LaPtAl (C2/m) / r²SCAN / average distance from the Pt site to its 7 nearest neighbors: 2.782 Å